According to r2SCAN, Ni_Ta at the (0001) stacking fault in hexagonal TaSi₂ (P6₂22, no. 180) (1/6[2-1-10] translation across the fault plane) has a QTAIM charge of Ni in the site adjacent to the fault plane of -0.29 e, a distance between nickel and its closest atom, for Ni on the site nearest the fault plane of 2.297 Å, a nickel Bader net charge away from the fault (bulk-like site) of -0.16 e, a nearest-neighbor distance of Ni far from the fault of 2.422 Å and a relaxation volume at a bulk-like site far from the fault plane of -3.7 Å3.
According to HISS, Rh on Hf's site in monoclinic HfO2 (P21/c) (net spin 1 μB at charge -2 and 0 μB at charge -3, in a metastable form at charge -3) (remark: a lower electronic state was found; one vibration describes it poorly; such values missed their lab check) has a mean number of phonons emitted (Huang–Rhys factor) on relaxing in charge state -2 from the charge -3 geometry of 97, an energy of the effective phonon mode at charge -2, 1D configuration coordinate for the -2/-3 transition of 21 meV, a mean number of phonons emitted (Huang–Rhys factor) on relaxing in charge state -3 from the charge -2 geometry of 58 and an energy of the effective phonon mode at charge -3, 1D configuration coordinate for the -2/-3 transition of 26 meV.
According to HSE06 on r²SCAN geometries, an O atom (bonded to 1 In and 3 Zn at 1.98 to 2.15 Å) in a-InGaZnO₄ at a low density of 4.75 g/cm³ (no defects, quench #7) (remark: such values missed their lab check; a learned potential made the glass; the sign means little, as η is near 1) has a C_Q(¹⁷O) of -3.15 MHz.
At the r²SCAN+rVV10 level, a Ga atom (in C2H6Ga; bonded to 2 C, and to Ge of the surface) of reacted GaMe3 (split into C2H6Ga (on Ge) and CH3 (on Ge)) on bare Ge(100) in the p(2×2) buckled-dimer reconstruction (coverage 0.78 × 10¹⁴ cm⁻²) (remark: other products may be lower) shows a Ga–C bond length of 1.96 Å, a distance from adsorbate Ga to the bonded surface Ge atom of 2.41 Å and a height z (z = 0 at the top heavy atom of the adsorbate-free surface) of 1.4 Å.
At the harmonic transition-state theory on RPBE//rev-vdW-DF2 level, breakdown of CHCHCCCHC already adsorbed on iridium (211) into CHCHC* and CCHC* shows a log₁₀ of the forward rate constant k_f (s⁻¹) at 200 °C of -0.9, a log₁₀ of the forward rate constant k_f (s⁻¹) at 300 °C of 1.6, a log₁₀ of the forward rate constant k_f (s⁻¹) at 400 °C of 3.3 and a log10 k_b (s⁻¹ per site, unit coverages) at 300 °C of -1.2.
At the ωB97X-D3(BJ) level, the gas-phase oxidative addition Pt(CH3)2 + CH4 → PtH(CH3)3 (remark: a species has a lower, rearranged form) shows a Hirshfeld (stockholder) charge of platinum in the product of 0.46 e.
At the r2SCAN level, ruthenium in an interstitial position (Ruᵢ) in A-La₂O₃ (remark: the spin is unsure; a lower state may be missing) shows a number of unpaired spins in charge state +6 of 2, a number of unpaired spins in charge state +5 of 3, a number of unpaired spins in charge state +3 of 1, a number of unpaired spins in charge state +2 of 0.0, a number of unpaired spins in charge state +1 of 1 and a number of unpaired spins in charge state 0 of 0.0.
According to r²SCAN-D4/SMD//B3LYP-D4, the aqueous cleavage of the Si-O bond of Si(OH)3-OSiH3 (a cluster model of SiO2) by water (helped by NH4⁺) (3 additional explicit water molecules, 1 M etchant, associative mechanism) (remark: this method missed its lab check) has a free energy of the pre-reaction complex with respect to the isolated reactants at 25 °C of 12.0 kJ mol⁻¹, a G_rel of the 1st intermediate (adduct, T = 25 °C, referenced to separated reactants) of 70.3 kJ mol⁻¹, a second-intermediate free energy referenced to the free reactants (adduct, 25 °C) of 76.1 kJ mol⁻¹ and a Gibbs free energy of the product complex relative to the separated reactants at 25 °C of 27.7 kJ mol⁻¹.
At the RPA+rSE@PBEsol//r²SCAN+rVV10 level, AlMe3 adsorbed on α-quartz SiO2(10-10) with 7.6 vicinal silanols per nm² (undissociated, 0.76 molecules/nm²) (remark: not checked against measurements; counts from the monomer, though the vapour can be largely dimers) shows an E_ads (negative for stable adsorption) of -1.03 eV.
At the HSE06 level, wurtzite AlN with Mg on 25% of the cation sites and Mo on 8.33% of the cation sites (stress-free, one quasi-random Al32Mg12Mo4N48 cell, single domain) (remark: not checked against measurements) shows an elastic constant C11 of 296 GPa, an elastic constant C12 of 118 GPa, an elastic constant C13 of 102 GPa, an elastic constant C33 of 248 GPa and an elastic constant C44 of 92 GPa.
At the optB88-vdW//rev-vdW-DF2 level, the elementary step CH₃OH* + * → CH₃O* + H* on Pt(111) (remark: not checked against measurements) shows an energy of reaction with all species adsorbed separately of 0.59 eV.
According to PBE0-D3(BJ)//ωB97X-D3(BJ), the gas-phase dissociative ionization e⁻ + SnCl2(OH) → SnCl(OH) + Cl⁺ + 2 e⁻ (remark: not checked against measurements) has a thermodynamic energy threshold E_thr at 0 K of 14.83 eV.